Computed values

According to r2SCAN, beta-Ca$_{3}$Al$_{2}$N$_{4}$ has a bulk modulus of 121 GPa.

According to r2SCAN, NdTe (Fm-3m) (no spin) has a bulk modulus of 63 GPa.

According to r2SCAN, ZrTiN (Pmmn) has a bulk modulus of 162 GPa.

At the r2SCAN level, HfV$_{2}$Ga$_{4}$ (I4/mmm, no. 139) shows a bulk modulus of 129 GPa.